Computed values

monoclinic ZrTeSeCl$_{2}$ (#8) | r2SCAN meta-GGA (remark: doubtful: it includes the strain energy of another functional's geometry) | energy of mixing from ZrSe2Cl2 and ZrTe2Cl2 in the C2/m structure -6.023 meV/atom